Compound, Symmetry, Case, Theory, Remark, Result
CdZn2Se3, I-4m2, "neutral Cd vacancy, 30-atom cell, from the pure elements", optB86b-vdW, doubtful: it includes the strain energy of another functional's geometry, energy of formation 2.82 eV
TiMoAl4, Imma, "(110) surface, 8.2 Å film", PBEsol, -, magnetization M 0.00 μB per atom